Simulation summary

* a free-standing (011) film of 8 cation layers cut from polar orthorhombic (Pca21) Hf0.5Zr0.5O2, polar axis c, Hf and Zr in alternate planes, with 2 × (F⁻ added on the positive face and O replaced by F on the negative face) per 37 Å² cell: LDA on r2SCAN+rVV10 geometries (remark: not checked against measurements; includes the effect of the field from its faces' net charge; the bare film is only metastable; it may have no barrier to the lower form; only metastable) energy change relative to the clean slab per surface charge pair added, with HF uptake and H2O release (negative if favourable) -2.669 eV